First-principles data

compound & space group & case & method & remark & average volume per atom [Å3/atom] \\
\hline
Ge2Sn3Si2C & Amm2 & - & PET-MAD-S 1.6 (machine-learned potential) & - & 23.1 \\
In5AlSb6 & Pmm2 & - & PET-OMAD-S (machine-learned potential) & - & 33.6 \\
I4 K2 Na1 Tl1 & P2/m, #10 & - & DFT (PBEsol) & - & 40.1 \\
indium(II) selenide & C2/m, #12 & +1.5% (100) biaxial strain & rVV10 & doubtful: it relaxed to a cell whose proportions differ from the given one's by over 8% & 28.6 \\
Al1 Pd1 Ti1 & P6$_3$/mmc, #194 & -1% (0001) biaxial strain & DFT (r2SCAN) & - & 15.1 \\
Mo1 Si4 Ta2 Ti1 & Pmm2, #25 & - & hybrid DFT (HSE06) & - & 15.2 \\
LaGd2Pb9 & P-3m1 & - & SevenNet-l3i5 (machine-learned potential) & - & 30.1 \\
Ag2 Cd1 S4 Zr1 & I$\bar{4}$2m, #121 & -1.5% (100) biaxial strain & mBEEF & - & 24.9 \\